Computed values

Ir3Sn7 [Im-3m], (211) surface, ending in half a plane of Sn over 2 Sn
functional: r²SCAN
outward shift δz of outer Sn atoms with respect to mid-slab: -0.07 angstrom

arsenic triselenide(101) surface [Pnma], Se termination above Se
functional: r²SCAN+rVV10
outward shift δz of outer Se atoms with respect to mid-slab: -0.38 angstrom

ordered ZrSe₀.₅S₁.₅(201) surface [C2/m], S termination above S, Zr, S and Zr
functional: r²SCAN+rVV10
outward shift δz of outer S atoms with respect to mid-slab: -0.17 angstrom

Sr₂PtIn₂(001) surface [C2/m], In termination above Sr
functional: r²SCAN
outward shift δz of outer In atoms with respect to mid-slab: -0.10 angstrom

BaSi₆ON₈(010) surface [Imm2], 2 N termination above N
functional: r²SCAN
outward shift δz of outer N atoms with respect to mid-slab: -0.23 angstrom

In2SiF6 [Fmmm], (001) surface, ending in In over 2 F
functional: r²SCAN+rVV10
outward shift δz of outer In atoms with respect to mid-slab: -0.02 angstrom

LaFe2Ge2 [I4/mmm], (103) surface, ending in Fe over Ge
functional: r²SCAN
outward shift δz of outer Fe atoms with respect to mid-slab: -0.56 angstrom

Ba₅LaS₆(131) surface [C2/m], S termination above Ba₅LaS₄
functional: r²SCAN+rVV10
outward shift δz of outer S atoms with respect to mid-slab: -0.13 angstrom

Tl₂Au₂P₂Se₆(100) surface [C2/m], Se termination above Tl
functional: r²SCAN+rVV10
outward shift δz of outer Se atoms with respect to mid-slab: -0.04 angstrom

nickel monosilicide(110) surface [Pmmn], NiSi termination above NiSi
functional: r²SCAN
outward shift δz of outer Ni atoms with respect to mid-slab: -0.06 angstrom
outward shift δz of outer Si atoms with respect to mid-slab: 0.06 angstrom

La₅P₄Se(010) surface [Immm], La₅P₄Se termination above La₅P₄Se
functional: r²SCAN+rVV10
outward shift δz of outer La atoms with respect to mid-slab: -0.10 angstrom
outward shift δz of outer P atoms with respect to mid-slab: -0.04 angstrom
outward shift δz of outer Se atoms with respect to mid-slab: 0.15 angstrom

AlWO₄(010) surface [Cmmm], O termination above AlWO₂
functional: r²SCAN+U
outward shift δz of outer O atoms with respect to mid-slab: -0.05 angstrom

Ca₆Ga₂O(001) surface [P2₁/c], half a layer of O termination above 2 Ca
functional: r²SCAN
outward shift δz of outer O atoms with respect to mid-slab: -0.38 angstrom

SrMg₄Pd(100) surface [Pmma], half a layer of Mg termination above Mg and SrMgPd
functional: r²SCAN
outward shift δz of outer Mg atoms with respect to mid-slab: -0.10 angstrom

AgCr₂Te₄(111) surface [Fd3̄m], half a layer of Cr termination above Ag
functional: r²SCAN+rVV10
outward shift δz of outer Cr atoms with respect to mid-slab: -0.36 angstrom

Mn₂CoAl₃(100) surface [P4/mmm], half a layer of Al termination above Mn₂Co
functional: r²SCAN
outward shift δz of outer Al atoms with respect to mid-slab: -0.06 angstrom